Calculated properties

Compound	Space group	Case	Theory	Remark	E_vac − E_CBM [eV]
calcium aluminum tantalum oxide (Ca₂AlTaO₆)	P2₁/c	(010) surface plane, film 10.8 angstroms in thickness	r2SCAN+rVV10	-	2.31
BeTlSbCl6	P3	sheet, 2 layers	DFT-r2SCAN	doubtful	1.66
lithium barium copper phosphide (LiBa₂CuP₂)	P6̄m2	(112̄0) surface plane, film 4.3 angstroms in thickness	DFT-r2SCAN	-	1.41
HgBiAs	P3m1	(11-20) surface, 4.1 Å film	HISS+SOC	doubtful: this k-mesh is coarse for a metal	4.11
ScNbO4	C2/m	(110) surface, 11.1 Å film	DFT-r2SCAN	-	3.38
Hf₃TiS₂Se₆	C2	2D form, 2-layer	HSE06+D3	-	5.16
strontium trisulfide (010)	Aea2	film 4.0 angstroms in thickness	HISS	-	2.52
Na₂ZnPH (100)	P2₁/m	film 12.0 angstroms in thickness	DFT (LDA)	-	1.46